DFT results

| formula | case | method | remark | ¹⁷O C_Q [MHz] | quadrupolar asymmetry |
|---|---|---|---|---|---|
| low-density non-crystalline InGaZnO4 (mass density 5.53 g/cm³) | O atom (bonded to 1 In and 3 Zn; 3.81 Å from the defect) at an O vacancy (charge 0; the missing O was bonded to 1 In, 1 Ga and 1 Zn; nearest metals Ga at 1.6 Å, In at 1.8 Å, Zn at 1.9 Å, Zn at 3.1 Å and Zn at 3.1 Å) | r2SCAN | such values missed their lab check; a learned potential made the glass; includes a lasting rearrangement of the glass | -3.69 | 0.65 |